Calculations on an O atom (bonded to 1 In, 1 Ga and 1 Zn; 3.23 Å from the defect) at an O vacancy holding one H (charge -1; as H on metal; the missing O was bonded to 2 In and 2 Zn; nearest metals In at 2.0 Å, Zn at 2.0 Å, In at 2.5 Å, Zn at 2.8 Å and Ga at 3.6 Å) in amorphous InGaZnO4 with r2SCAN meta-GGA (remark: such values missed their lab check; a learned potential made the glass; it may ionize in a larger cell; metals trap two of the electrons, and in HSE06 such forms are almost never as stable as charge +1) yield a ¹⁷O C_Q of 5.20 MHz and an EFG asymmetry parameter η of 0.28.